At the DFT (PBE) level, hexagonal vanadium molybdenum carbide VMo₂C₃ in P6₃/mmc shows an energy of formation of -0.13 eV/atom.

At the r2SCAN meta-GGA level, Cu2CdSiSe4 in Pmn21 shows an energy of formation of -0.47 eV/atom.